Within HSE, rhombohedral GeTe (+0.75% shear deformation between [0001] and [11̄00]) is found to have a minimum optical phonon frequency ω_min at the Γ point (imaginary modes negative) of 105.2 cm-1.

CsMgZnBO₃Br₂ in R3, rhombohedral was studied in HSE, where its minimum optical phonon frequency ω_min at the Γ point (imaginary modes negative) equals 33.16 cm-1.

SbNbO₄ in Cmc2₁, orthorhombic (-0.8% (001) biaxial strain) was studied in GGA-PBEsol, where its minimum optical phonon frequency ω_min at the Γ point (imaginary modes negative) equals 58.66 cm-1.

Cu3GeN in Pm-3m was studied in GGA-PBEsol, where its minimum optical phonon frequency ω_min at the Γ point (imaginary modes negative) equals -74.45 cm-1.

Within GGA-PBEsol, TiPt2Ni in P4/mmm is found to have a minimum optical phonon frequency ω_min at the Γ point (imaginary modes negative) of 94.09 cm-1.

LaNi₄Zn in Cmmm, orthorhombic was studied in HSE, where its minimum optical phonon frequency ω_min at the Γ point (imaginary modes negative) equals 86.36 cm-1.

Ta2W2Mo in I4mm (+1% uniaxial strain along [100]) was studied in r²SCAN, where its minimum optical phonon frequency ω_min at the Γ point (imaginary modes negative) equals 93.89 cm-1.

Within r²SCAN, TaNbTi in Imma, orthorhombic is found to have a minimum optical phonon frequency ω_min at the Γ point (imaginary modes negative) of 55.39 cm-1.

CsTlSe in C2/m, monoclinic was studied in GGA-PBEsol, where its minimum optical phonon frequency ω_min at the Γ point (imaginary modes negative) equals 27.79 cm-1, its average electronic part of the relative permittivity equals 5.799 and its long-wavelength index of refraction (isotropic average) equals 2.408.

Within DFT-LDA, CGe₂Si₅ in P3m1, trigonal is found to have a minimum optical phonon frequency ω_min at the Γ point (imaginary modes negative) of 74.46 cm-1.

Within PET-MAD-S 1.6+D3(BJ) (machine-learned potential), In₄AlAs₄Sb in R3m, rhombohedral is found to have a minimum optical phonon frequency ω_min at the Γ point (imaginary modes negative) of 29.85 cm-1.

SnGe₂SiO₈ in P4̄, tetragonal was studied in r²SCAN, where its minimum optical phonon frequency ω_min at the Γ point (imaginary modes negative) equals 32.01 cm-1, its average electronic part of the relative permittivity equals 2.567, its long-wavelength index of refraction (isotropic average) equals 1.602 and its birefringence Δn (n_e − n_o) equals 0.034.

TiTaCN in R-3m was studied in PET-OMAD-S (machine-learned potential), where its minimum optical phonon frequency ω_min at the Γ point (imaginary modes negative) equals 117.2 cm-1.

SrZrPd2 in P4/mmm (-1.5% biaxial strain in the (001) plane, other dimensions held) was studied in rev-vdW-DF2, where its minimum optical phonon frequency ω_min at the Γ point (imaginary modes negative) equals 72.03 cm-1.

Li₂CdGeSe₄ in I4̄2m, tetragonal was studied in PET-OMat-S (machine-learned potential), where its minimum optical phonon frequency ω_min at the Γ point (imaginary modes negative) equals -117.8 cm-1.

HfSiO₄ in P6₃mc, hexagonal was studied in r²SCAN, where its minimum optical phonon frequency ω_min at the Γ point (imaginary modes negative) equals 12.85 cm-1.

Within PBEsol+D3(BJ), CsRb2Na3Bi2 in R-3m is found to have a minimum optical phonon frequency ω_min at the Γ point (imaginary modes negative) of 27.75 cm-1.

AuAg₃In₂ in Amm2, orthorhombic was studied in MACE-MPA-0 (machine-learned potential), where its minimum optical phonon frequency ω_min at the Γ point (imaginary modes negative) equals 56.08 cm-1.

Pt₂AgGa₂ in P3̄m1, trigonal (cell parameters taken from Pt₂ZnGa₂) was studied in HISS, where its minimum optical phonon frequency ω_min at the Γ point (imaginary modes negative) equals 89.25 cm-1.

Within r2SCAN+D4, AuS₂Br in C222₁, orthorhombic is found to have a minimum optical phonon frequency ω_min at the Γ point (imaginary modes negative) of 34.36 cm-1.

In the lab, unstrained ZrO2 (phase not stated) shows an electronic permittivity of 4.8 (from refractive index squared) and a refractive index of 2.19 (average index). polar orthorhombic ZrO₂ (under biaxial strain of +1% in the (010) plane, other dimensions fixed) was studied in GGA-PBEsol, where its minimum optical phonon frequency ω_min at the Γ point (imaginary modes negative) equals 120.0 cm-1, its average electronic part of the relative permittivity equals 5.513 and its long-wavelength index of refraction (isotropic average) equals 2.348.

Li3GaP2O8 in C2/m was studied in r²SCAN, where its minimum optical phonon frequency ω_min at the Γ point (imaginary modes negative) equals 154.8 cm-1, its average electronic part of the relative permittivity equals 2.842 and its long-wavelength index of refraction (isotropic average) equals 1.686.

Within SevenNet-l3i5 (machine-learned potential), Co₂SiGe₂ in P3̄m1, trigonal is found to have a minimum optical phonon frequency ω_min at the Γ point (imaginary modes negative) of 109.3 cm-1.

Y4Te3S4 in C2/m was studied in DFT-LDA, where its minimum optical phonon frequency ω_min at the Γ point (imaginary modes negative) equals -36.07 cm-1.

Within r²SCAN, GeSi2 in P-3m1 is found to have a minimum optical phonon frequency ω_min at the Γ point (imaginary modes negative) of 79.82 cm-1, a lattice thermal conductivity at room temperature, averaged over x, y and z of 80.34 W/(m K), a lattice thermal conductivity κ_⊥ (normal to c) at room temperature of 87.31 W/(m K), a κ_L along the c axis at room temperature of 66.39 W/(m K) and a mean κ_lat of the monoisotopic crystal at room temperature of 93.14 W/(m K).

Within GFN1-xTB (tight binding), SnSi₄C₅ in I4̄, tetragonal is found to have a minimum optical phonon frequency ω_min at the Γ point (imaginary modes negative) of 185.4 cm-1.

Within PET-OMAD-S (machine-learned potential), SrLaN₄ in C2, monoclinic is found to have a minimum optical phonon frequency ω_min at the Γ point (imaginary modes negative) of 93.91 cm-1.

Within r²SCAN, Cs₂ZnMgI₂Br₄ in I4/mmm, tetragonal is found to have a minimum optical phonon frequency ω_min at the Γ point (imaginary modes negative) of -62.63 cm-1, an average electronic part of the relative permittivity of 3.684 and a long-wavelength index of refraction (isotropic average) of 1.919.

Within r²SCAN, LiRhIn₂ in Fm3̄m, cubic is found to have a minimum optical phonon frequency ω_min at the Γ point (imaginary modes negative) of 138.5 cm-1 and an electron MFP at room temperature of 11.41 nm.

MgPt2Ni in Cmmm was studied in GGA-PBEsol, where its minimum optical phonon frequency ω_min at the Γ point (imaginary modes negative) equals 67.43 cm-1.

In experiments on unstrained MgGeO3 (phase not stated), the refractive index is 1.755 (at 589 nm, middle principal value). Within r²SCAN, post-perovskite MgGeO₃ (-1% (100) biaxial strain) is found to have a minimum optical phonon frequency ω_min at the Γ point (imaginary modes negative) of 128.6 cm-1, an average electronic part of the relative permittivity of 3.635 and a long-wavelength index of refraction (isotropic average) of 1.907.

Within GGA-PBEsol, CdBiP in I212121 is found to have a minimum optical phonon frequency ω_min at the Γ point (imaginary modes negative) of 35.77 cm-1.